We ran rev-vdW-DF2//r2SCAN+rVV10 on the etch step (*O)2SiF2 + HF(g) + MeOH(g) → (*O)SiF3 + *OH + CH3OH(g) (HF breaking the Si-O back bond, with MeOH as the proton's relay) on α-quartz SiO2(0001) with 9.7 geminal silanols per nm² (1.44 nm² cell) (remark: not checked against measurements) and found that its co-adsorption energy of the two reactant molecules (negative if bound) is -1.46 eV, its net energy change from isolated reactants to isolated products is 0.07 eV, its reaction energy E$_{rxn}$ (separated reactants to separated products, best of the sites sampled) is -0.30 eV and its final-state energy relative to the separated reactants (products still adsorbed) is -0.41 eV. We ran HSE06-D3(BJ)//r2SCAN+rVV10 on the etch step (*N)SiF3 + HF(g) + HF(g) → *NH + HF(g) + SiF4(g) (HF breaking the last Si-N back bond, with a second HF as the proton's relay; once the site has reacted with 2 HF) on a-Si$_{3}$N$_{4}$ surface model with 4.3 NH$_{2}$ sites and 4.3 NH sites per nm² (at the Si that starts bonded to F at 1.57, F at 1.58, F at 1.59 and N at 1.68 Å, whose 1.68 Å bond breaks, 1.16 nm² cell) (remark: not checked against measurements; a proton is already shared or passed in the adsorbed state; one patch of a glass that a learned potential made; one site of one small amorphous model; the reference surface relaxed to a lower form; the surface is metastable, as it has a lower form) and found that its co-adsorption energy of the two reactant molecules (negative if bound) is -1.65 eV. We ran RPBE//r2SCAN+rVV10 on the etch step (*Ge)GeH(OH)2 + HF(g) + H2O(g) → *GeH + GeHF(OH)2(g) + H2O(g) (HF breaking the last Ge-Ge back bond, with H2O as the proton's relay) on (111)-oriented germanium in which every top surface atom carries one H atom (1.25 nm² cell) (remark: not checked against measurements) and found that its co-adsorption energy of the two reactant molecules (negative if bound) is -0.62 eV, its net energy change from isolated reactants to isolated products is -0.37 eV, its final-state energy relative to the separated reactants (products still adsorbed) is -0.29 eV and its total desorption energy of the two gaseous products is -0.08 eV.